BEEF-vdW predicts that the Ti-In-Bi compound Ti$_{6}$InBi in Amm2 has a DOS within ~0.4 eV of E$_{F}$ of 1.336 states/eV per atom.
HSE06 gives V$_{\mathrm{Ti}}^{0}$ in strontium scandium titanium oxide (Sr$_{3}$ScTi$_{2}$O$_{9}$) in P-3m1 (30-atom cell) a DOS within ~0.4 eV of E$_{F}$ of 0.566 states/eV per atom.
PBEsol gives the Ba-Au-Ag-Zn compound Ba$_{2}$Au$_{4}$AgZn$_{3}$ in C222 a DOS within ~0.4 eV of E$_{F}$ of 0.412 states/eV per atom.
r²SCAN gives Zn substituting for Cu in Ir2PtCuAl8 in P422 (1 in 4) a DOS within ~0.4 eV of E$_{F}$ of 0.408 states/eV per atom.
PBEsol predicts that La2TiIr4Ge3 in P-4m2 (remark: doubtful: the average over energy may be far from the value at the Fermi level itself, and can even change the other way) has a DOS within ~0.4 eV of E$_{F}$ of 0.660 states/eV per atom.
LDA gives In$_{\mathrm{Au}}$ (site 6 of 7) in Au-Cu compound Au$_{13}$Cu$_{2}$ in P-1 (1 in 26) a DOS within ~0.4 eV of E$_{F}$ of 0.274 states/eV per atom.
r²SCAN gives a neutral Ga vacancy (10-fold site) in BaIr2PdGa4 in R-3m (32-atom cell) a DOS within ~0.4 eV of E$_{F}$ of 0.391 states/eV per atom.
PBEsol gives MgLa$_{2}$FeSe$_{3}$S$_{3}$ in R3 a DOS within ~0.4 eV of E$_{F}$ of 0.500 states/eV per atom, a degree of spin polarisation around E$_{F}$ of -59.77 %, a largest local magnetic moment (spin contribution) of 1.467 μB and a MgLa$_{2}$FeS$_{6}$–MgLa$_{2}$FeSe$_{6}$ mixing energy (R-3 endmembers as reference) of 9.328 meV/atom.
PBEsol gives V$_{\mathrm{Ge}}^{0}$ in Pd$_{3}$Ni$_{3}$GeSi$_{5}$ in P4mm (48-atom cell) a DOS within ~0.4 eV of E$_{F}$ of 0.267 states/eV per atom.
HSE06 predicts that Sn$_{\mathrm{i}}^{0}$ in Zr-Au-Sn compound Zr$_{6}$AuSn$_{2}$ in P31m (27-atom cell) has a DOS within ~0.4 eV of E$_{F}$ of 0.531 states/eV per atom.
r²SCAN+SOC predicts that Ta substituting for Ti in Ti2InN in P63/mmc (1 in 16) has a DOS within ~0.4 eV of E$_{F}$ of 0.496 states/eV per atom.
r²SCAN+rVV10 gives Ni3GeSi2 in P21/m a DOS within ~0.4 eV of E$_{F}$ of 0.292 states/eV per atom.
vdW-DF3-opt1 gives Ir$_{\mathrm{Sn}}$ in A15 Mo$_{3}$Sn (1 in 8) a DOS within ~0.4 eV of E$_{F}$ of 0.636 states/eV per atom.
r²SCAN predicts that Mg$_{3}$Y$_{3}$RhAgAu in P-6 has a DOS within ~0.4 eV of E$_{F}$ of 0.715 states/eV per atom.
PBEsol predicts that Ta$_{\mathrm{Hf}}$ in hafnium titanium nickel germanide (HfTiNi$_{2}$Ge$_{4}$) in P4mm (1 in 4) has a DOS within ~0.4 eV of E$_{F}$ of 0.655 states/eV per atom.
r²SCAN gives the Mn-Pt-Ni compound Mn$_{2}$PtNi$_{9}$ in Cmmm a DOS within ~0.4 eV of E$_{F}$ of 0.814 states/eV per atom, a degree of spin polarisation around E$_{F}$ of -54.52 % and a largest local magnetic moment (spin contribution) of 3.700 μB.